Computed values

[ωB97X-D3(BJ)] gas-phase reaction H2O + Si(NH2)(OSiH3)3 → NH3 + Si(OH)(OSiH3)3, second reactant: a molecular model of an amino group on oxide; surface modeled: silicon oxynitride: internuclear separation of the reacting H–O bond in the first reactant = 0.96 Å, Mayer bond order of the reacting H-O bond in the first reactant = 1.00, length of the reacting Si–N bond in the second reactant = 1.70 Å, Mayer bond order in reactant 2 of the Si–N bond involved in the reaction = 1.31, Hirshfeld charge q(Si) at the reaction centre of the second reactant = 0.58 e
[ωB97X-D3(BJ)] the reactant complex of the gas-phase reaction MoOF4 + Si(OH)(OSiH3)3 → Mo(OSi(OSiH3)3)(OH)F4, singlet; second reactant: a molecular model of a lone silanol; surface modeled: silica: H–O distance (bond broken in the reaction) = 0.97 Å, H–O Mayer BO (bond cleaved in the reaction) = 0.91, r_Mo–O (bond formed during the reaction) = 2.18 Å, Mayer bond order of the Mo–O bond formed in the reaction = 0.36, r_H–O (bond formed during the reaction) = 2.49 Å, Mayer bond order of the H–O bond formed in the reaction = 0.00
[ωB97X-D3(BJ)] pre-reaction complex in the gas-phase reaction of CH₃CH₂OH with cyclo[OSiH₂OSiH₂OSiH₂OSiH₂] to give CH₃CH₂OSiH₂OSiH₂OSiH₂OSiH₂OH, singlet; second reactant: a molecular model of a siloxane ring of four Si; surface modeled: silica: H–O distance (bond broken in the reaction) = 0.96 Å, H–O Mayer BO (bond cleaved in the reaction) = 0.96, Si–O distance (bond broken in the reaction) = 1.63 Å, Si–O Mayer BO (bond cleaved in the reaction) = 1.11, r_H–O (bond formed during the reaction) = 2.66 Å, Mayer bond order of the H–O bond formed in the reaction = 0.00
[ωB97X-D3(BJ)] product complex for the gas-phase silylation reaction Nb(CH₃O)₅ + SiH₄ → Nb(CH₃O)₄(SiH₃) + CH₃OH, singlet state: r_H–O (bond formed during the reaction) = 0.97 Å, Mayer bond order of the H–O bond formed in the reaction = 0.92
[ωB97X-D3(BJ)] product complex of the gas-phase protolysis Ir(acac)(CO)2 + N2H4 → Ir(NH2NH)(CO)2 + Hacac, singlet; Hacac: acetylacetone (enol), acac: acetylacetonate: r_H–O (bond formed during the reaction) = 1.01 Å, Mayer bond order of the H–O bond formed in the reaction = 0.85
[ωB97X-D3(BJ)] gas-phase reaction CH3CH2OH + Si(CH3)(OSiH3)3 → CH4 + Si(OSiH3)3(OCH2CH3), second reactant: a molecular model of a methyl; surface modeled: a low-k organosilicate: internuclear separation of the reacting H–O bond in the first reactant = 0.96 Å, Mayer bond order of the reacting H-O bond in the first reactant = 0.98, length of the reacting Si–C bond in the second reactant = 1.84 Å, Mayer bond order in reactant 2 of the Si–C bond involved in the reaction = 1.22, Hirshfeld charge q(Si) at the reaction centre of the second reactant = 0.57 e
[ωB97X-D3(BJ)] gas-phase addition Mo((CH3)3CN)2(N(CH3)2)2 + H2O → Mo((CH3)3CNH)((CH3)3CN)(N(CH3)2)2(OH): r_H–O (broken bond, product geometry) = 3.62 Å, H–O Mayer bond order in the product (broken bond) = 0.00, new Mo–O bond length in the product = 1.99 Å, Mo–O Mayer bond order in the product (new bond) = 0.92, new H–N bond length in the product = 1.01 Å, H–N Mayer bond order in the product (new bond) = 0.92
[ωB97X-D3(BJ)] RuOF₄ + H₂O → Ru(OH)₂F₄ addition transition state in the gas phase, S = 1 pathway (remark: spin-contaminated): r_H–O (breaking bond) = 1.32 Å, Mayer bond order (MBO) of the H–O bond being broken = 0.36, forming Ru–O bond length = 1.98 Å, forming-bond Ru-O Mayer BO = 0.77, forming H–O bond length = 1.17 Å, forming-bond H-O Mayer BO = 0.57
[ωB97X-D3(BJ)] the reactant complex of the gas-phase reaction CoCp(CO) + HOSiH2OSiH2OH → CoH(OSiH2OSiH2OH)Cp(CO), triplet; second reactant: a molecular model of a pair of neighbouring silanols; surface modeled: silica: H–O distance (bond broken in the reaction) = 0.96 Å, H–O Mayer BO (bond cleaved in the reaction) = 0.91, r_Co–H (bond formed during the reaction) = 2.70 Å, Mayer bond order of the Co–H bond formed in the reaction = 0.02, r_Co–O (bond formed during the reaction) = 2.23 Å, Mayer bond order of the Co–O bond formed in the reaction = 0.22
[ωB97X-D3(BJ)] reactant complex of the gas-phase reaction Mo(MeCp)(CO)(NO) + SiH3OH → MoH(OSiH3)(MeCp)(CO)(NO), singlet; second reactant: a molecular model of a lone silanol, in its smallest model; surface modeled: silica: H–O distance (bond broken in the reaction) = 0.96 Å, H–O Mayer BO (bond cleaved in the reaction) = 0.94, r_Mo–H (bond formed during the reaction) = 3.59 Å, Mayer bond order of the Mo–H bond formed in the reaction = 0.00, r_Mo–O (bond formed during the reaction) = 3.38 Å, Mayer bond order of the Mo–O bond formed in the reaction = 0.00
[ωB97X-D3(BJ)] the reactant complex of the gas-phase addition WOF4 + CH3OH → W(CH3O)(OH)F4, singlet: H–O distance (bond broken in the reaction) = 0.97 Å, H–O Mayer BO (bond cleaved in the reaction) = 0.93, r_W–O (bond formed during the reaction) = 2.18 Å, Mayer bond order of the W–O bond formed in the reaction = 0.44, r_H–O (bond formed during the reaction) = 3.43 Å, Mayer bond order of the H–O bond formed in the reaction = 0.00
[ωB97X-D3(BJ)] transition state of the gas-phase reaction CoCp(CO) + SiH3OH → CoH(OSiH3)Cp(CO), singlet path; second reactant: a molecular model of a lone silanol, in its smallest model; surface modeled: silica: r_H–O (breaking bond) = 1.40 Å, Mayer bond order (MBO) of the H–O bond being broken = 0.24, forming Co–H bond length = 1.47 Å, forming-bond Co-H Mayer BO = 0.63, forming Co–O bond length = 1.93 Å, forming-bond Co-O Mayer BO = 0.56